DFT results

r²SCAN molecular dynamics gives one impact of a neutral 25 eV Ar atom on clean Si(100)-p(2×2) asymmetric-dimer surface after addition of 13.5 F/nm² (θ = 0° from the surface normal, impact parameter b = 0.72 Å (F, height 1.0 Å) and 1.81 Å (Si, depth 0.2 Å), T_slab = 0 K, depth = 0 at the topmost host atom, negative above) (remark: one trajectory, not a mean) a depth of the impinging particle after 41 fs of simulation time of -1.20 Å, a depth of the impinging particle after 55.1 fs of simulation time of -0.95 Å, a depth of the impinging particle after 105 fs of simulation time of -1.04 Å, a depth of the impinging particle after 158.2 fs of simulation time of -1.51 Å, a depth of the impinging particle after 185.2 fs of simulation time of -1.92 Å and a depth of the impinging particle after 238.8 fs of simulation time of -2.87 Å.
r²SCAN molecular dynamics predicts that one impact of a neutral 25 eV He atom on pristine tungsten (100) surface (normal incidence, impact parameters 0.81 Å to top-layer W and 1.67 Å to W at depth 1.5 Å, slab at 0 K, depth measured from the topmost host atom, positive inward) (remark: one trajectory, not a mean) has a depth of the impinging particle after 12.5 fs of simulation time of -0.20 Å, a depth of the impinging particle after 14.6 fs of simulation time of -0.02 Å, a depth of the impinging particle after 22.4 fs of simulation time of 0.34 Å, a depth of the impinging particle after 27.5 fs of simulation time of 0.79 Å, a depth of the impinging particle after 30.2 fs of simulation time of 0.42 Å and a depth of the impinging particle after 41.2 fs of simulation time of -1.75 Å.
r²SCAN molecular dynamics gives one impact of a neutral 5 eV Ar atom on graphite (0001) (impact at 60° to the surface normal on a slab at 0 K, incoming line at perpendicular distances of 1.38 and 1.31 Å from two uppermost C atoms, depth positive below the highest host atom and negative above) (remark: one trajectory, not a mean) a depth of the impinging particle after 1.3 fs of simulation time of -3.42 Å, a depth of the impinging particle after 15.6 fs of simulation time of -3.06 Å, a depth of the impinging particle after 28.6 fs of simulation time of -2.76 Å, a depth of the impinging particle after 41.6 fs of simulation time of -2.49 Å, a depth of the impinging particle after 57.2 fs of simulation time of -2.29 Å and a depth of the impinging particle after 72.8 fs of simulation time of -2.27 Å.
r²SCAN molecular dynamics predicts that one impact of a neutral 15 eV Ar atom on bare monoclinic HfO2(-111) (incident along the normal, aimed at a point 0.1 Å from the middle of the widest gap between the top atoms, on a line that passes 0.30 Å from O 2.0 Å below the top and 1.78 Å from Hf 1.5 Å below the top, slab at 0 K, depths below the host's highest atom, negative above it) (remark: one trajectory, not a mean) has a depth of the impinging particle after 1.3 fs of simulation time of -2.59 Å, a depth of the impinging particle after 8.9 fs of simulation time of -1.94 Å, a depth of the impinging particle after 16.6 fs of simulation time of -1.29 Å, a depth of the impinging particle after 24.4 fs of simulation time of -0.64 Å, a depth of the impinging particle after 33 fs of simulation time of 0.00 Å and a depth of the impinging particle after 42.1 fs of simulation time of 0.47 Å.